Simulation summary

DFT (r2SCAN) predicts that an O atom (bonded to 1 In, 1 Ga and 1 Zn; 3.05 Å from the defect) at interstitial H (charge -1; as H on metal; nearest metals Ga at 1.5 Å, Ga at 3.2 Å and In at 4.0 Å) in underdense amorphous InGaZnO4 of density 4.75 g/cm³ (remark: not checked against measurements; a learned potential made the glass; usually not the lowest form at this charge; without the cell's charged background, about 0.2 eV higher per unit of positive charge; with the core hole its sign may differ) has an O 1s binding energy shift in the initial-state approximation, relative to the O mean in the pristine film of -0.01 eV and an O 1s binding energy shift without final-state effects, relative to the same atom in the absence of the defect of -0.01 eV.